BEEF-vdW gives a slab model of the (001) surface of Ni$_{2}$Al$_{5}$ (~10 Å thick, outermost Al replaced by Ti) an electronic density of states near the Fermi level (within about 0.2 eV) of 0.595 states/eV per atom.
DFT (r2SCAN) predicts that the (100) surface of ScCo2BSi [I4mm] (7.2 Å film) has an electronic density of states near the Fermi level (within about 0.2 eV) of 0.601 states/eV per atom.